Simulation summary

DFT (PBEsol) predicts that NaGeAs [R3m, #160] has a calculated band gap of 0.28 eV.
HSE06 hybrid DFT gives HfGeO4 [Cmmm, #65] (+3% biaxial strain in the (001) plane, other dimensions held) a calculated band gap of 3.12 eV.